Calculated properties

## monoclinic SrV$_{2}$MoO$_{8}$ (#12), -2.25% biaxial strain in the (010) plane
DFT-HSE06 results
net spin moment: 0.2 Bohr magnetons per atom

## ilmenite-type ZnSnO3 (R-3), +1% uniaxial strain along [0001], other dimensions held
DFT-r2SCAN results
mean nearest-neighbour distance: 2.041 Å
minimum first-shell coordination distance d$_{min}$ of Zn: 2.039 Å
distance from zinc to the furthest atom in its first coordination sphere: 2.306 Å